{"compound": "film of Hf5Te4(110) on Ti3AlN(100)", "method": "r2SCAN+rVV10", "work of separation [J/m²]": 1.70, "shortest distance across [Å]": 2.69, "contact potential [eV]": -0.65}
{"compound": "ErSb contact on InP(001)", "method": "r²SCAN", "interface energy [J/m²]": -0.12}
{"compound": "rhombohedral Al2O3(0001)/TlErS2(0001) heterojunction", "method": "r2SCAN+rVV10 with HSE06 band edges", "remark": "4f levels left out", "valence offset (film less substrate) [eV]": -1.97, "conduction offset (film less substrate) [eV]": 4.42}
{"compound": "ZnSe(110)/GaF3(10-14) heterojunction", "method": "r2SCAN+rVV10 with HSE06 band edges", "valence offset (film less substrate) [eV]": 5.49, "conduction offset (film less substrate) [eV]": 0.07}
{"compound": "Ta3Zr on amorphous ZrO2", "method": "r²SCAN", "remark": "a learned potential made the glass", "work function of the parted electrode [eV]": 3.700, "unrelaxed work of separation [J/m²]": 3.948}
{"compound": "Pm-3m SrTiO3(110) on Cmc21 HfGeTe4(010)", "method": "r2SCAN+rVV10 with HSE06 band edges", "valence offset (film less substrate) [eV]": -2.35, "conduction offset (film less substrate) [eV]": 0.33}
{"compound": "Pm-3m CuAu3(111) on R-3m Bi2Se3(0001)", "method": "r2SCAN+rVV10", "shortest distance across [Å]": 2.67, "interface dipole [eV]": 0.47}
{"compound": "interface between amorphous Ti0.8Sr0.2O1.8 and 4H-SiC", "method": "r2SCAN with hybrid band edges", "remark": "a learned potential made the glass", "hole barrier [eV]": 2.131}
{"compound": "Nb3Zr–amorphous HfSiO4 interface", "method": "r²SCAN", "remark": "a learned potential made the glass", "work function of the parted electrode [eV]": 3.494, "unrelaxed work of separation [J/m²]": 2.399}
{"compound": "Ni(100)/single-layer BiOCl junction", "method": "r2SCAN+rVV10 with HSE06 band edges", "remark": "this method failed a lab check: a barrier's change between two contacts, against spectra", "hole barrier [eV]": 3.851}
{"compound": "Zr3Cu4Si2 contact on SiGe(110)", "method": "r2SCAN with HSE06 band edges", "remark": "this method failed its lab check", "electron barrier [eV]": 0.37, "hole barrier [eV]": 0.66}
{"compound": "Mo(100)/single-layer SnS junction", "method": "r2SCAN+rVV10", "remark": "the sheet didn't stay whole", "unrelaxed work of separation [J/m²]": 4.545, "spacing [Å]": 1.831, "work function of the contact [eV]": 3.906, "change of vacuum level on adding the sheet [eV]": 0.787}